DFT (PBEsol) predicts that a nanosheet of TiPBr (+3% in-plane uniaxial strain perpendicular to the shortest lattice vector) has a calculated band gap of 0.00 eV. RPBE predicts that RhCoAl$_{2}$ in P4/mmm has an energy of formation of -0.80 eV per atom. DFT (PBEsol) predicts that MgCoO2 in R-3m has a density of 5.226 g/cm³, a mean distance to the nearest neighbour of 2.081 Å, a lattice constant a of 2.940 Å, a lattice constant c of 14.68 Å and a mean distance from the Co site to its 6 nearest neighbours of 2.114 Å. LAK predicts that HfTi2NbN4 in P4mm (+1.5% biaxial strain in the (100) plane) has a calculated band gap of 0.00 eV. DFT (PBEsol) predicts that ordered Pt$_{2}$Ge$_{0.5}$Si$_{0.5}$ in P$\bar{6}$m2 has an energy of formation of -0.36 eV per atom. DFT (PBEsol) gives MnPd$_{2}$As in Fm$\bar{3}$m a volume of 14.8 Å³ per atom. r2SCANh predicts that TaNbO$_{5}$ in Pmc2$_{1}$ has a calculated smallest direct gap of 3.908 eV. DFT (PBEsol) gives HfNbO4 in Cmmm a density of states within about 0.2 eV of the Fermi level of 0.486 states/eV per atom and an energy relative to the P-4m2 structure of -28.84 meV/atom. DFT (PBE) gives Sc3AlN4 in Pm (+2% uniaxial strain along [100]) a longest distance from Sc to its first shell of neighbours of 2.423 Å and a mean transverse strain of -0.555 %. DFT (PBE) predicts that RhNiCu in I4mm has a volume of 12.5 Å³ per atom. DFT-LDA predicts that ordered Al$_{0.25}$In$_{0.75}$P in P$\bar{4}$3m has a hole mass (harmonic mean over directions) of 0.226 m_e. DFT (PBEsol) gives CsAg$_{2}$In$_{2}$As$_{3}$ in P$\bar{4}$m2 (+1.5% biaxial strain parallel to (001), zero out-of-plane strain) (remark: without LO-TO splitting) a top optical phonon of 187 cm⁻¹. EAM (force field) gives Fe$_{2}$Co$_{3}$Pt in Cmmm (biaxially strained by -3% in the (001) plane) a volume of 11.3 Å³ per atom. SevenNet-l3i5 (machine-learned potential) gives ordered Na$_{3.5}$Li$_{0.5}$B$_{2}$O$_{5}$ in P1 (+2% biaxial strain parallel to (001), zero out-of-plane strain) an energy relative to the unstrained cell of 2.838 meV/atom and a mean in-plane stress, positive in tension of 1.842 GPa. SevenNet-l3i5 (machine-learned potential) gives ordered ScGa$_{0.5}$Al$_{0.5}$O$_{3}$ in R3 (remark: without LO-TO splitting) a top optical phonon of 662 cm⁻¹. SevenNet-0 (machine-learned potential) gives ordered Ba$_{0.5}$Sr$_{0.5}$TaO$_{3}$ in Fm$\bar{3}$m an energy of formation of -2.90 eV per atom.